r²SCAN+rVV10 gives Ba$_{6}$Sb$_{2}$I$_{3}$Cl (C2/m, #12) a Ba-5d N(E$_{F}$) per eV per Ba atom of 0.68, a Sb-5s N(E$_{F}$) per eV per Sb atom of 0.002, a Sb-5p N(E$_{F}$) per eV per Sb atom of 0.068, an I-5p N(E$_{F}$) per eV per I atom of 0.031 and a Cl-3p N(E$_{F}$) per eV per Cl atom of 0.023.
r²SCAN+rVV10 predicts that Sn3As2Te6 (P-3) has a Sn-5s N(E$_{F}$) per eV per Sn atom of 0.009, a Sn-5p N(E$_{F}$) per eV per Sn atom of 0.070, an As-4s N(E$_{F}$) per eV per As atom of 0.015, an As-4p N(E$_{F}$) per eV per As atom of 0.093, a Te-5s N(E$_{F}$) per eV per Te atom of 0.008 and a Te-5p N(E$_{F}$) per eV per Te atom of 0.042.